DFT results

β-SiC, Co interstitial defect (Co_i) by r2SCAN with HSE06 band edges (remark: a lower state may be missing; a charge may not be stable) -> highest stable charge 3 e
rutile MgF2 [P42/mnm], Sn on Mg's site by r2SCAN with HSE06 band edges -> highest stable charge 2 e, lowest stable charge -1 e
alpha-Si3N4, C interstitial defect (C_i) by DD-RSH-CAM (remark: a lower state may be missing; the carriers may be the host's own; a charge may not be stable; this method missed its lab check) -> highest stable charge 4 e
zinc-blende GaSb [F-43m], Mg dopant on a Ga site (MgGa) by DD-RSH-CAM (remark: this method missed its lab check) -> highest stable charge 0.00 e, lowest stable charge -1 e
Sb_Mo defect in a free-standing 2H-MoSe2 monolayer by HSE -> highest stable charge 1 e, lowest stable charge -1 e
ZB GaAs, Mo dopant on a Ga site (MoGa) by r2SCAN with HSE06 band edges -> highest stable charge 1 e, lowest stable charge -1 e
rhombohedral YOF [R-3m], Ti interstitial defect (Ti_i) by DD-RSH-CAM (remark: a lower state may be missing; a further charge may be stable; this method missed its lab check) -> highest stable charge 4 e, lowest stable charge 0.00 e
cubic SrTiO3 [Pm-3m], Ta dopant on a Sr site (TaSr) by r2SCAN with HSE06 band edges (remark: a further charge may be stable) -> highest stable charge 3 e, lowest stable charge 0.00 e
Ga1 In1 O4 Zn1 [R3m], Bi dopant on a Ga site (BiGa) by DD-RSH-CAM (remark: a further charge may be stable) -> highest stable charge 2 e, lowest stable charge 0.00 e
α-Ga2O3, H dopant on an O site (HO) by DD-RSH-CAM (remark: this method missed its lab check) -> highest stable charge 1 e, lowest stable charge 0.00 e
Al3 Ga1 P4 [P-43m], Mo dopant on an Al site (MoAl), alloy with ordered site occupancies by HSE -> highest stable charge 1 e, lowest stable charge -1 e
cubic CdS [F-43m], W interstitial defect (W_i) by HSE (remark: a lower state may be missing; a further charge may be stable; this method missed its lab check) -> highest stable charge 4 e, lowest stable charge 0.00 e
α-GeTe [R3m], As dopant on a Te site (AsTe) by DD-RSH-CAM (remark: this method missed its lab check) -> highest stable charge 0.00 e, lowest stable charge -1 e
Te1 Zn1 [F-43m], F interstitial defect (F_i) by DD-RSH-CAM (remark: a lower state may be missing; this method missed its lab check) -> highest stable charge 1 e, lowest stable charge -1 e
periclase (MgO), Ti dopant on a Mg site (TiMg) by r2SCAN with HSE06 band edges (remark: this method missed its lab check) -> highest stable charge 2 e, lowest stable charge 0.00 e
GaAl7N8 [Cm], P on Ga's site, an ordered alloy by DD-RSH-CAM (remark: a further charge may be stable) -> highest stable charge 2 e, lowest stable charge 0.00 e
wurtzite GaN, Si dopant on a N site (SiN) by DD-RSH-CAM (remark: a further charge may be stable; this method missed its lab check) -> highest stable charge 5 e, lowest stable charge -1 e
cubic CaF2, P dopant on a F site (PF) by DD-RSH-CAM (remark: the carriers may be the host's own; a charge may not be stable) -> highest stable charge 6 e
cubic InP [F-43m], O dopant on a P site (OP) by DD-RSH-CAM (remark: this method missed its lab check) -> highest stable charge 1 e, lowest stable charge -1 e
Y on Mo's site in free-standing monolayer 2H-MoS2 by dielectric-dependent range-separated hybrid r2SCAN (remark: a further charge may be stable) -> highest stable charge 1 e, lowest stable charge -2 e
α-GeSe, Cl dopant on a Se site (ClSe) by r2SCAN+rVV10 with HSE06 band edges (remark: this method missed its lab check) -> highest stable charge 1 e, lowest stable charge -1 e
YAG (Y3Al5O12) [Ia-3d], interstitial Ru by r2SCAN with HSE06 band edges (remark: a lower state may be missing; a further charge may be stable) -> highest stable charge 5 e, lowest stable charge 0.00 e
wurtzite InN [P6_3mc], Mo dopant on an In site (MoIn) by DD-RSH-CAM (remark: a further charge may be stable; this method missed its lab check) -> highest stable charge 3 e, lowest stable charge 0.00 e
zinc-blende InSb [F-43m], interstitial N by DD-RSH-CAM (remark: a lower state may be missing; this method missed its lab check) -> highest stable charge 1 e, lowest stable charge 0.00 e